First-principles data

We ran r²SCAN+rVV10 on Ba2Sb2S5 (Ima2, orthorhombic) and found that its density ρ is 4.20 g/cm3.
We ran r²SCAN+rVV10 on Y5BiSe5 (C2/m, monoclinic) and found that its mean Bader basin volume V_Bader of Y is 16.0 Å3, its mean Bader basin volume V_Bader of Bi is 39.7 Å3 and its mean Bader basin volume V_Bader of Se is 35.6 Å3.